{"compound": "MgVRu₂(110) slab", "space_group": "P4/mmm", "system": "6.3 Å thin film", "method": "HSE06", "remark": "doubtful: it includes the strain energy of another functional's geometry", "surface energy σ [J/m2]": 2.6}
{"compound": "CsBC₂F₈(010) slab", "space_group": "P2₁/m", "system": "11.3 Å thin film", "method": "AM05", "remark": "doubtful: it includes the strain energy of another functional's geometry", "surface energy σ [J/m2]": 0.1}
{"compound": "WSTe(001) slab", "space_group": "F-43m", "system": "15.2 Å thin film", "method": "r²SCAN", "surface energy σ [J/m2]": 0.4}
{"compound": "Co₂Al(100) slab", "space_group": "Cmmm", "system": "4.0 Å thin film", "method": "MEAM (force field)", "surface energy σ [J/m2]": 2.0}
{"compound": "Pt4Au", "space_group": "I4/m", "system": "(110) surface, 13.3 Å film", "method": "HISS", "remark": "doubtful: it includes the strain energy of another functional's geometry", "surface energy σ [J/m2]": 2.1}
{"compound": "ZrCu₂Ga(10-10) slab", "space_group": "P6₃/mmc", "system": "10.8 Å thin film", "method": "PET-OMat-S (machine-learned potential)", "surface energy σ [J/m2]": 1.9}
{"compound": "Sr₂SnS₃(001) slab", "space_group": "C2/c", "system": "7.9 Å thin film", "method": "SG4", "remark": "doubtful: it includes the strain energy of another functional's geometry", "surface energy σ [J/m2]": 0.4}
{"compound": "ZrNi₂Si₂(100) slab", "space_group": "P4/nmm", "system": "7.6 Å thin film", "method": "r2SCAN+rVV10", "remark": "doubtful: it includes the strain energy of another functional's geometry", "surface energy σ [J/m2]": 2.3}
{"compound": "Rb2MgHF3", "space_group": "Immm", "system": "(100) surface, 8.1 Å film", "method": "HSE06", "surface energy σ [J/m2]": 0.3}
{"compound": "ordered In₀.₂₅Ga₀.₇₅As₀.₂₅Sb₀.₇₅(010) slab", "space_group": "Cm", "system": "11.0 Å thin film", "method": "HSE06", "remark": "doubtful: it includes the strain energy of another functional's geometry", "surface energy σ [J/m2]": 0.3}
{"compound": "TaNbNi", "space_group": "Fddd", "system": "(010) surface, 8.4 Å film", "method": "MACE-MPA-0 (machine-learned potential)", "surface energy σ [J/m2]": 2.3}
{"compound": "TiSe2", "space_group": "Fd-3m", "system": "(001) surface, 5.0 Å film", "method": "PBEsol", "surface energy σ [J/m2]": 0.4}
{"compound": "YTaIr₂Sb₂(010) slab", "space_group": "Pmn2₁", "system": "9.0 Å thin film", "method": "SCAN+rVV10", "remark": "doubtful: it includes the strain energy of another functional's geometry", "surface energy σ [J/m2]": 1.6}
{"compound": "IrGe", "space_group": "Pnma", "system": "(100) surface, 11.1 Å film", "method": "HISS+SOC", "remark": "doubtful: it includes the strain energy of another functional's geometry", "surface energy σ [J/m2]": 2.4}
{"compound": "Ag2CuInSe4", "space_group": "I-42m", "system": "(100) surface, 10.7 Å film", "method": "PET-OMAD-S (machine-learned potential)", "surface energy σ [J/m2]": 0.4}
{"compound": "La₂LuScO₆(11-20) slab", "space_group": "P-6m2", "system": "7.5 Å thin film", "method": "PBEsol", "surface energy σ [J/m2]": 1.0}
{"compound": "InAlBP₃(11-20) slab", "space_group": "P3m1", "system": "9.3 Å thin film", "method": "HSE06", "surface energy σ [J/m2]": 0.4}
{"compound": "Cs2Pt3Te4", "space_group": "Fmmm", "system": "(110) surface, 6.0 Å film", "method": "SOGGA", "remark": "doubtful: it includes the strain energy of another functional's geometry", "surface energy σ [J/m2]": 0.6}
{"compound": "CaPtAuAl₂(100) slab", "space_group": "P4/nmm", "system": "4.3 Å thin film", "method": "PBEsol", "surface energy σ [J/m2]": 1.1}
{"compound": "Ca₄Mg₅Sc(110) slab", "space_group": "P4/mmm", "system": "5.4 Å thin film", "method": "LDA", "remark": "doubtful: it includes the strain energy of another functional's geometry", "surface energy σ [J/m2]": 0.8}
{"compound": "ordered Mg₀.₅Cd₀.₅Se(11-20) slab", "space_group": "R-3m", "system": "7.9 Å thin film", "method": "r²SCAN", "surface energy σ [J/m2]": 0.6}
{"compound": "cotunnite PbCl2", "space_group": "Pnma", "system": "(001) surface, 19.9 Å film", "method": "HSE06", "surface energy σ [J/m2]": 0.3}
{"compound": "Mg₄RhAu₂Ag(11-20) slab", "space_group": "R-3m", "system": "4.5 Å thin film", "method": "optPBE-vdW", "remark": "doubtful: it includes the strain energy of another functional's geometry", "surface energy σ [J/m2]": 1.0}
{"compound": "Sc₃PdAl₃Si₂(10-10) slab", "space_group": "P-62m", "system": "5.7 Å thin film", "method": "r2SCAN+D3(BJ)", "surface energy σ [J/m2]": 1.8}